First-principles data

crystal  symmetry  method  magnetic moment per atom [Bohr magnetons per atom]
tetragonal In8AgCuMn2  P422  revTPSS  0.01